Simulation summary

O-deficient, Yb-doped monoclinic Hf0.5Zr0.5O2 (P21/c), 18.8% of cation sites holding Yb and 4.69% of O sites empty for charge neutrality, stress-free, one quasi-random Hf13Zr13Yb6O61 cell by r2SCAN+rVV10 (remark: the monoclinic phase is strongly distorted) -> effective coordination number of Yb 6.5, mean bond length of Yb 2.246 Å, effective coordination number of Hf 6.3, mean bond length of Hf 2.113 Å, effective coordination number of Zr 6.4, mean bond length of Zr 2.132 Å